{"formula": "an O vacancy near the interface of amorphous SiO2 on amorphous InGaZnO4 (model 2)", "case": "1.8 Å into the amorphous SiO2 from interface 1, total charge 0, reaction: among the atoms of Si-Si + H2S, a step that breaks In-O, In-O, In-O, Zn-O, O-H, Si-S and S-H and forms Ga-O, In-O, In-O, In-O, In-O, In-S, Zn-S, Zn-O, O-H, Si-S and Si-H", "xc": "HISS", "remark": "one path at one site in one model; may include a change elsewhere in the stack; not checked against measurements", "final-state energy relative to the isolated neutral site and gas-phase H2S [eV]": -3.40}